Computed values

With rev-vdW-DF2, we obtain for a bilayer of MoSiGeN4 (N-Si-N-Mo-N-Ge-N from the bottom) on WSi2N4 sliding from AbBcBbA BaAcAaB to AbBcBbA CbBaBbC stacking (stacking written from the bottom layer up, anion sites capitalized, lattice mismatch fully accommodated by strain) (remark: not checked against measurements; this method probably binds layers somewhat too strongly) an interlayer binding energy (in AbBcBbA BaAcAaB stacking) of 26.05 meV/Å², a sliding barrier (out of AbBcBbA BaAcAaB stacking) of 43.53 meV per unit cell, a sliding barrier per area (out of AbBcBbA BaAcAaB stacking) of 5.852 meV/Å² and a sliding barrier (out of AbBcBbA CbBaBbC stacking) of 0.48 meV per unit cell. With optB88-vdW//rev-vdW-DF2, we obtain for the reaction Al(acac)(CH3)2* → Al(acac)(CH3)* + CH3* on Al/Cu-terminated η2-CuAl(001) (axes b < c < a) (acac: acetylacetonate) (remark: the same calculation in rev-vdW-DF2 missed its lab check) a forward barrier Ea,fwd, referenced to the adsorbed reactant of 0.36 eV and a TS energy vs. gas-phase reactant of -2.06 eV. Calculations on a Cd atom occupying a Ti lattice site (CdTi) in tetragonal SrTiO₃ [#140] (spin-polarized, total moment 0 μB at charge state 0 and 1 μB at charge state -1) with HSE (remark: one charge is never the lowest (negative U); depends on the cell's size; may include a distortion of the host itself; from an extrapolated curve; such values missed their lab check) yield a ΔE_rel at q = 0, initial geometry q = -1 of 2.68 eV and a ΔE_rel at q = -1, initial geometry q = 0 of 3.72 eV. Calculations on a Si dangling bond with back-bonds to two Si and one O near the interface between SiO₂ and Si₀.₇₅Ge₀.₂₅(001) pseudomorphic to Si (0.7 Å into the Si0.75Ge0.25 from interface 2, total charge 0, reaction: Si-F → bare Si + F in a nearby bond) with r²SCAN (remark: one path at one site in one model; a lower spin state wasn't relaxed; not checked against measurements) yield a forward activation energy of 2.75 eV and a reverse barrier of 0.66 eV. Calculations on a Si vacancy close to the interface between pseudomorphic Si and the underlying Si₀.₇₅Ge₀.₂₅(001) (2.0 Å into the Si from interface 1, at a site bonded to 4 Si) with r²SCAN (remark: one site in one model; one charge is only metastable; a nearby site is lower; a lower state of another sort isn't counted; the same calculation in HSE06 missed its lab check) yield a +2/+1 CTL relative to the Si₀.₇₅Ge₀.₂₅ VBM of -0.27 eV, a +1/0 CTL relative to the Si₀.₇₅Ge₀.₂₅ VBM of -0.17 eV and a -1/-2 CTL relative to the Si₀.₇₅Ge₀.₂₅ VBM of 0.55 eV. With GGA-PBEsol, we obtain for Nb-substituted perovskite KTaO₃ (4 Nb on Ta sites per 8 formula units) (single SQS, fully relaxed, space group Cc, pseudocubic a ≤ b ≤ c) (remark: not checked against measurements) a unit-cell edge length a of 3.993 Å, a b-axis lattice constant of 3.995 Å, a unit-cell dimension c of 3.995 Å, a formula unit volume Vfu of 63.71 Å^3 and a mean interoctahedral B–X–B bond angle of 174.9 °. Calculations on H interstitial in amorphous In-Hf-O (In:Hf = 5:1) (S6 (155-atom structural model)) with HISS (remark: a learned potential made the glass; not checked against measurements) yield a +1/-1 charge-state transition level measured downward from the CBM (each charge at its preferred site, non-hydride configurations excluded at -1) of -0.79 eV and a thermodynamic (+1/-1) level measured downwards from the conduction band minimum, with the site optimized separately for each charge state of -0.51 eV. Calculations on a Zn atom (bonded to 4 O; 2.93 Å from the defect) at interstitial H (charge -1; as a hydroxyl; nearest metals Zn at 2.5 Å, In at 2.8 Å, Zn at 2.9 Å, Zn at 3.1 Å and In at 3.1 Å) in amorphous In-Zn mixed oxide with a molar In-to-Zn ratio of 1:2 with r²SCAN (remark: not checked against measurements; a learned potential made the glass; it may ionize in a larger cell; metals trap two of the electrons, and in HSE06 such forms are almost never as stable as charge +1; without the cell's charged background, about 0.2 eV higher per unit of positive charge; with the core hole its sign may differ) yield a Zn 1s XPS binding energy shift (initial-state approximation) referenced to the mean of all Zn sites in the defect-free film of 0.17 eV and an initial-state Zn 1s core-level binding energy shift relative to the same atom in the defect-free structure of 0.13 eV. With r²SCAN, we obtain for Be migration by the interstitial mechanism in Mo3Si [Pm-3n] a Bader charge on Be at the saddle point of 1.16 e, a Be magnetic moment at the saddle point of 0 μB, a defect relaxation volume in the saddle-point configuration of 11.7 Å^3, a closest Be-Si contact in the saddle-point configuration of 2.03 Å and a closest Be-Mo contact in the saddle-point configuration of 2.05 Å. Calculations on the exchange reaction Sn(CH₃)₄(g) + GeH₄(g) → SnH(CH₃)₃(g) + GeH₃CH₃(g) with transition-state theory with Eckart tunneling on ωB97M-V//ωB97X-D3(BJ) (remark: not checked against measurements) yield a log10 of the bimolecular rate constant in cm³/(molecule·s) at 100 °C (high-pressure limit) of -52.9, a log10 of the bimolecular rate constant in cm³/(molecule·s) at 200 °C (high-pressure limit) of -44.4, a log10 of the bimolecular rate constant in cm³/(molecule·s) at 300 °C (high-pressure limit) of -38.8 and a log10 of the bimolecular rate constant in cm³/(molecule·s) at 400 °C (high-pressure limit) of -34.9. With r2SCAN+rVV10, we obtain for an isolated Nb atom adsorbed at the B-type ledge of Cu(111) (triangular microfacet geometry) (remark: this method missed its lab check on metal adatoms; the adatom is metastable, as it's lower once it enters or rearranges the surface; functionals disagree on its spin) a ΔE_ads at the bottom of the step, from the free atom (negative for exothermic adsorption) of -4.515 eV. With HSE06 at r2SCAN's lattice, we obtain for the H interstitial complexed with an O monovacancy (Hᵢ–V_O) in C-type Sc₂O₃ (charge 0, C1 symmetry, local vibrational mode: the 2nd highest of 2) (remark: the H fills the vacancy) a harmonic vibrational frequency of 1006 1/cm. With HSE06 on r2SCAN geometries, we obtain for an In atom (bonded to 6 O; 3.68 Å from the defect) at an O vacancy (charge +2; the missing O was bonded to 2 In and 2 Zn; nearest metals Zn at 2.1 Å, In at 2.3 Å, Zn at 2.5 Å, In at 3.0 Å and In at 3.6 Å) in amorphous In-Zn mixed oxide with a molar In-to-Zn ratio of 1:1 (remark: such values missed their lab check, which had only other elements; a learned potential made the glass; includes a lasting rearrangement of the glass) a quadrupole coupling constant C_Q of ¹¹⁵In of -58 MHz. Calculations on a gain peak (mostly the Si-H stretch of SiH bonded to three Si) in the infrared difference spectrum (after less before, reacting groups only, field normal to the surface, 20 cm-1 line width) of the step Ge2H6(g) → GeH3* + GeH3* (at two bonded surface atoms (bare Si and bare Ge)) on otherwise hydrogen-covered silicon (110) face (simulation cell of 1.3 nm²) with r2SCAN+rVV10 (remark: not checked against measurements; the product may have lower forms) yield an infrared intensity per cell of a single line as high as the gain peak of 6.3 km/mol. Calculations on substitutional Sb on the Al site at the Al-core 90° Shockley partial in cubic aluminum antimonide (AlSb) [#216] (Burgers vector 1/6⟨112⟩, line along ⟨110⟩, glide plane (111), core structure: glide set, with the double-period reconstruction, one defect per 17.5 Å of line) with r²SCAN (remark: this method missed its lab check in Si) yield a defect–dislocation binding energy for q = 0, positive for attraction of 0.55 eV. With HSE06-D3(BJ)//r2SCAN+rVV10 with a CCSD(T) cluster correction, we obtain for the reaction O-InEt2* + H2O → O-InEt(OH)* + C2H6 (co-reactant's ligand exchange; following O-H* + InEt3 → O-InEt2* + C2H6; the grafted In is bonded to one O and one OH of the surface) on α-cristobalite SiO₂(101) with a single-silanol surface concentration of 4.9 × 10¹⁴ cm⁻² (simulation cell of area 1.63 nm²) (remark: not checked against measurements) an E(separated products) − E(separated reactants) of -0.32 eV, a ΔE_rxn from separated reactants to products still adsorbed on the surface of -0.63 eV and a desorption energy of the gaseous byproduct of 0.31 eV. Calculations on a Mn atom occupying a Ga lattice site (MnGa) in β-Ga₂O₃ (Ga octahedral site, q=+1, 3 unpaired spins, no phonon scattering by free carriers, 1E20 cm-3, T=300 K, relaxation-time approx.) with PBEsol (partly with r2SCAN force constants) + T-matrix and Boltzmann transport (remark: the same calculation in r2SCAN missed its lab check on dopants that give free carriers; the defect's scattering is probably a little low; leaves out scattering by the defect's spin or reorientation) yield a frequency below which phonons carry 50% of the heat of 2.2 THz and a Λph at 50% cumulative κph of 78 nm. Calculations on atomic O on the TiN(100) surface (O coverage 9.8 atoms/nm² (7 per cell), most weakly bound adatom at its most stable site, the rest staying adsorbed) with rev-vdW-DF2 (remark: metastable, as a structure with a displaced host atom lies over 1 eV lower) yield a largest shift in a host atom's position caused by all oxygen atoms in the cell of 0.78 Å and an E_strain of the host lattice (whole cell, due to all O atoms) of 13.00 eV. With HSE, we obtain for a W atom occupying a Zr lattice site (WZr) in monoclinic ZrO₂ [#14] (charge -1, spin 3/2, about C1 symmetry, nucleus: O with 2 Zr at 2.04 to 2.13 Å and 1 W at 2.12 Å, 2.12 Å from the atom with the most spin) a spin-up minus spin-down p occupation in the atom's PAW sphere of 0.007 electrons. With HSE06 (partly with r2SCAN force constants) + T-matrix, we obtain for substitutional Ta (TaGe) in diamond-cubic Ge [#227] (net charge: -1, number of unpaired electrons: 2) (remark: not checked against measurements; leaves out scattering by the defect's spin or reorientation; from a small supercell, whose images affect the defect strongly) a lowest resonant phonon-scattering frequency, sharp or broad, from the scattering phase shifts of 1.8 THz. With r2SCAN molecular dynamics, we obtain for the recoil ejection of H2O from the surface of HCl-modified hydroxylated m-HfO₂(1̄11) (2.3 terminal + 2.3 bridging OH/nm², plus 0.8 HCl/nm²) (1.31 nm² cell, 0 K, one simulation of a 1.709 eV kick along the outward normal to the whole H₂O unit, which is anchored by 1 O-Hf bond and whose O sits 0.59 Å below the top atom) (remark: may be off, as the trajectory didn't conserve energy well) a maximum pull-back force F_max(H₂O) of 1.20 eV/Å, an outward normal displacement Δz of H₂O at the force maximum of 0.42 Å, a polar emission angle of H₂O on clearing the surface of 18 °, a lateral KE of the ejected H₂O as it comes clear of 0.03 eV, a kinetic part of the H₂O rovibrational energy at escape of 0.00 eV and a lattice kinetic energy as the departing H₂O clears the slab of 0.13 eV. Calculations on (V_N + O) near the interface of GaN(0001) with overlying HfO₂ (interface 1 (HfO₂ on Ga-polar GaN(0001)), 1.5 Å into the GaN) with r²SCAN (remark: one site in one model; a metastable level in HSE06; its depth differs with its charge; the same calculation in HSE06 missed its lab check) yield a 0/-1 CTL relative to the GaN VBM of 2.30 eV. With LDA, we obtain for perovskite-phase CaTiO₃ with 1 scandium substituted for titanium and 1 hydrogen interstitial for every 8 formula units (most stable configuration found, fully relaxed, P1 symmetry, pseudocubic a ≤ b ≤ c) (remark: the same calculation in PBEsol on the r2SCAN+rVV10 structure missed its lab check) an a-axis high-frequency permittivity ε∞ of 5.95, a high-frequency dielectric constant along b of 5.65 and a high-frequency relative permittivity parallel to the c axis of 5.79. Calculations on the N interstitial (Nᵢ) in orthorhombic PbZrO₃ (Δμi = 0 for all elements, relative to the elemental phases) with HSE (remark: a lower state may be missing; an unsure finite-size correction; not checked against measurements) yield a defect formation energy of the +5 charge state for EF at the valence band edge of -1.84 eV.